Compound & Symmetry & Functional & Volume-normalized absorption cross section of a small nanosphere in water (400–700 nm) [μm²/μm³] & Volume-normalized absorption cross section of a small nanosphere in water (700–1350 nm) [μm²/μm³] \\
\hline
orthorhombic ThRuHg & #63 & r2SCAN & 12 & 4.0 \\
monoclinic La$_{6}$TeSe$_{2}$S$_{3}$ & #12 & r2SCAN+rVV10 & 32 & 13 \\
cubic PuOs$_{2}$ & #227 & r2SCAN & 10 & 2.6 \\
Rh6Ga5Ge & Cmmm & r2SCAN & 16 & 6.5 \\
rhombohedral Mg$_{4}$ZnGa & #166 & r2SCAN & 15 & 4.3 \\
monoclinic Ni$_{8}$BP$_{2}$ & #12 & r2SCAN & 17 & 5.0 \\
Ba2PdZn5 & Cmcm & r2SCAN & 21 & 4.2 \\
La4Zn2GaAl & R-3m & r2SCAN & 15 & 4.0 \\
tetragonal Ca$_{4}$YAg$_{5}$ & #123 & r2SCAN & 46 & 7.4 \\
tetragonal Ca$_{2}$Ge$_{2}$Bi & #127 & r2SCAN+rVV10 & 12 & 8.5 \\
tetragonal ScWIr$_{6}$ & #123 & r2SCAN & 6.7 & 3.5 \\
orthorhombic NiPt$_{3}$Al$_{2}$ & #65 & r2SCAN & 15 & 4.2 \\
TiIrSi & Pnma & r2SCAN & 12 & 3.4 \\
orthorhombic CeZn$_{2}$ & #74 & r2SCAN & 20 & 5.0 \\
cubic Bi$_{4}$Pd$_{6}$O$_{19}$ & #197 & r2SCAN & 6.7 & 2.5 \\
monoclinic HfRuGa$_{2}$ & #11 & r2SCAN & 13 & 5.0 \\